DFT results

- the reactant complex of the gas-phase reaction HfCp2Cl2 + SiH3NHSiH3 → Hf(N(SiH3)2)CpCl2 + CpH, singlet; second reactant: a molecular model of an imide bridge; surface modeled: silicon nitride: PBE0-D3(BJ)//ωB97X-D3(BJ) (remark: not checked against measurements) 298 K enthalpy referenced to the isolated reactants -29.8 kJ mol⁻¹
- product complex of the gas-phase reaction Si(CH3)3(NHSi(CH3)3) + Si(OH)(OSiH3)3 → Si(CH3)3(OSi(OSiH3)3) + Si(CH3)3(NH2), singlet; second reactant: a molecular model of a lone silanol; surface modeled: silica: ωB97M-V//ωB97X-D3(BJ) (remark: not checked against measurements) 298 K enthalpy referenced to the isolated reactants -90.9 kJ mol⁻¹